{"formula": "Al₂₀Ti₂Pr", "sg": "Fd-3m", "xc": "r2SCAN", "crystallographic density Dx [g/cm³]": 3.29, "energy above the convex hull of competing phases [meV per atom]": 1, "DOS at the Fermi level [per eV per atom]": 0.31}
{"formula": "VPt3", "sg": "P63/mmc", "xc": "r2SCAN", "bulk modulus K [GPa]": 255}
{"formula": "Sn₂NiLu", "sg": "Pnma", "xc": "r2SCAN", "crystallographic density Dx [g/cm³]": 9.38, "energy above the convex hull of competing phases [meV per atom]": -12, "E_coh per atom [eV per atom]": 4.38, "DOS at the Fermi level [per eV per atom]": 0.30}
{"formula": "Al₄HfC₄", "sg": "P-3m1", "case": "(0001) surface", "xc": "r2SCAN", "IP [eV]": 4.1}
{"formula": "W35C37H", "sg": "P3m1", "case": "no spin", "xc": "r2SCAN", "crystallographic density Dx [g/cm³]": 15.24, "E_coh per atom [eV per atom]": 7.78, "DOS at the Fermi level [per eV per atom]": 0.151}
{"formula": "Cu16B16OSe31", "sg": "P2", "xc": "r2SCANh", "magnetic moment [μB per atom]": 0.0}
{"formula": "B33 NiHf", "case": "(010) surface", "xc": "RPBE", "DFT-RPBE adsorption energy E_ads of H [eV]": -0.66}
{"formula": "ZnFe2O4", "sg": "Fd-3m", "xc": "PBEsol", "magnetic moment [μB per atom]": 0.3}